At the TASK on r2SCAN+rVV10 geometries level, a shorted capacitor of polar (Pca21) Hf0.5Zr0.5O2 (111) between Ru(0001) electrodes (6 cation planes thick, ordered alloy, hcp Ru strained to fit the film, abrupt single-domain model, polarization counted from cubic fluorite, with 1/2 O removed and 1/2 F added for each outermost cation at its top interface, polarized toward the top interface) (remark: not checked against measurements) shows a top-contact Schottky barrier for electrons minus that of the stoichiometric contact of -0.14 eV. At the RPBE on r2SCAN+rVV10 geometries level, a shorted metal-ferroelectric-metal structure of Pca2_1 Hf0.5Zr0.5O2(001) with W(110) as top and bottom electrodes (8 cation planes thick, ordered alloy, bcc W strained to fit the film, abrupt single-domain model, polarization counted from cubic fluorite, with 1/2 O added and 1/2 H added for each outermost cation at its top interface, polarized away from the top interface) (remark: not checked against measurements) shows a top-contact Schottky barrier for electrons minus that of the stoichiometric contact of 0.02 eV.